Calculated properties

| Compound | Space group | System | Functional | Result |
|---|---|---|---|---|
| As$_3$Sr$_5$ | P6$_3$/mcm | La on the Sr site (14-fold site), 1 out of 30 | PBEsol | DOS within ~0.4 eV of E$_F$ 0.310 states/eV per atom |
| As$_3$SSn$_4$ | Cmmm | - | HSE06 | DOS within ~0.4 eV of E$_F$ 0.365 states/eV per atom |
| ordered SnSe$_{1.5}$Te$_{0.5}$ | Cc | - | r2SCAN+D3(BJ) | DOS within ~0.4 eV of E$_F$ 0.313 states/eV per atom |
| Ti2Nb3CN4 | P-6m2 | neutral N-on-C antisite, 40-atom cell | PBEsol | DOS within ~0.4 eV of E$_F$ 0.488 states/eV per atom |
| CN$_3$Nb$_2$Ta$_6$ | P2/m | - | HSE06 | DOS within ~0.4 eV of E$_F$ 0.330 states/eV per atom |
| AlMn$_6$Sn$_5$Zr | P$\bar{6}$m2 | - | LDA | DOS within ~0.4 eV of E$_F$ 0.741 states/eV per atom; spin polarization P close to the Fermi level 15.41 %; largest on-site spin moment 2.043 Bohr magnetons |
| Al$_{12}$Co$_2$Ni | C2/m | - | r2SCAN-L | DOS within ~0.4 eV of E$_F$ 0.379 states/eV per atom |
| Pt$_8$Sb | I4/mmm | neutral Pt monovacancy (next to 11 Pt and 1 Sb), 27 atoms/cell | MS1 | DOS within ~0.4 eV of E$_F$ 0.947 states/eV per atom |
| SnY$_6$Zn$_5$ | C2/m | - | WC | DOS within ~0.4 eV of E$_F$ 0.769 states/eV per atom |
| Ta2Se | P4/nmm | Fe substituting for Ta (14-fold site), 1 in 16 | r2SCAN+D3(BJ) | DOS within ~0.4 eV of E$_F$ 0.554 states/eV per atom; spin polarization P close to the Fermi level 3.37 %; net spin magnetization integrated over the cell 3.678 Bohr magnetons; largest on-site spin moment 2.795 Bohr magnetons |
| 1T-HfTe$_2$ | - | Se on the Te site, 1 out of 18 | SOGGA | DOS within ~0.4 eV of E$_F$ 0.269 states/eV per atom |
| AgPdPt$_2$Sc$_4$ | R$\bar{3}$m | Hf on the Sc site (8-fold site), 1 out of 16 | BEEF-vdW | DOS within ~0.4 eV of E$_F$ 0.779 states/eV per atom |